Computed values

At the hybrid DFT (HSE06) level, La2MnPt3As4 (P-4m2) (spins ferromagnetic) shows a magnetic moment per atom of 0.43 μ_B/atom. According to MS0, Nb$_4$CrB$_6$ (Cmmm) has a magnetic moment per atom of 0.19 μ_B/atom. At the PBEsol+U level, UTl3 (Pm-3m) shows a magnetic moment per atom of 0.00 μ_B/atom. At the DFT (r2SCAN) level, double perovskite Ba₂ErNbO₆ shows a magnetic moment per atom of 0.30 μ_B/atom. According to B3PW91, RbCeS2 (R-3m) (+6.75% shear strain between [11-20] and [0001]) has a magnetic moment per atom of 0.25 μ_B/atom. According to DFT (PBEsol), Fe2Au5Si (Pbam) (on the lattice of Fe2Rh5Si) has a magnetic moment per atom of 0.61 μ_B/atom. At the DFT (PBEsol) level, MoFeCo4Al2 (R-3m) shows a magnetic moment per atom of 0.96 μ_B/atom. At the DFT (r2SCAN) level, FeCo4In5 (P4/mmm) shows a magnetic moment per atom of 0.58 μ_B/atom. According to DFT (r2SCAN), ZnV$_2$O$_4$ (R3m) (ferromagnetic) has a magnetic moment per atom of 0.57 μ_B/atom. According to DFT (r2SCAN), CrCo$_4$Ga$_3$ (Pmmm) (remark: doubtful) has a magnetic moment per atom of 0.50 μ_B/atom. Experimentally, CoCr0.25Ga0.75 (alloy) has a saturation moment per atom of 0.35 μB (0 K, quenched, bulk magnetic measurements). At the DFT (PBEsol) level, CoPd$_3$ (Pmmn) (90° spiral magnetic order) shows a magnetic moment per atom of 0.00 μ_B/atom. Experiment gives CoPd3 (phase not stated) a saturation moment per atom of 0.85 μB (extrapolated to 0 K and infinite field, magnetic induction). At the AM05 level, Ba$_2$RuFeO$_6$ (Fm$\bar{3}$m) (uniaxial strain ε = +1.5% along [111]) shows a magnetic moment per atom of 0.68 μ_B/atom. According to hybrid DFT (HSE06), Sr2FeNbO6 (C2/m) (-1.2% uniaxial strain along [010]) (remark: not the ground state) has a magnetic moment per atom of 0.50 μ_B/atom. At the optPBE-vdW level, MgNi$_2$O$_3$ (C2/m) (remark: doubtful) shows a magnetic moment per atom of 0.33 μ_B/atom. At the optPBE-vdW level, CoRhNiAg (Cmm2) (same cell size and shape as RuRhNiAg) shows a magnetic moment per atom of 0.76 μ_B/atom. According to WC, TaNbVO$_6$ (Cm) (magnetic ordering: UUD) has a magnetic moment per atom of 0.11 μ_B/atom.